Calculated properties

Calculations on the (001) NbW surface (space group P4/nmm) (film thickness 19.4 Å) with GGA-PBEsol yield a specific surface energy of 3.20 J/m^2.
Calculations on a neutral Ca self-interstitial in CaC6 (space group P6_3/mmc) (supercell of 42 atoms) with TPSS (remark: doubtful: the cell, or its vacuum, may be too small for this result) yield a density of states N(E) averaged over approximately EF ± 0.4 eV of 0.185 states/eV per atom.
With r²SCAN, we obtain for the (100) tetragonal antiperovskite Cr3NAs surface (film thickness 10.5 Å) (remark: doubtful: the cells may be in different spin or electronic states, so their differences needn't come from the stated change) a density of states N(E) averaged over approximately EF ± 0.2 eV of 0.370 states/eV per atom, a spin polarization near EF of 62.46 % and a largest atomic spin magnetic moment of 2.926 μB.
With GGA-PBEsol, we obtain for a Mo-for-Mn substitution in Heusler MnFe2Al (space group Fm-3m) (substituted fraction x = 1/8) (remark: not the ground state) a substitution energy of -0.32 eV.
With HSE, we obtain for a Li-for-Fe substitution in FeSi2 (space group P4/mmm) (substituted fraction x = 1/8) a density of states N(E) averaged over approximately EF ± 0.4 eV of 0.138 states/eV per atom.
Calculations on the (110) surface of Ti3Co2Al (space group P4/mmm) (6.0 Å film) with GGA-PBEsol yield a density of states N(E) averaged over approximately EF ± 0.2 eV of 0.908 states/eV per atom and a largest atomic spin magnetic moment of 0.000 μB.
Calculations on the (100) surface of ScSbTe (space group Pnma) (15.0 Å film) with PET-OMAD-S (machine-learned potential) yield a specific surface energy of 0.87 J/m^2.
Calculations on Ag2GeS2Se (space group Cmc2_1) with HSE yield a calculated smallest valence-to-conduction band gap at the same k-point of 1.506 eV.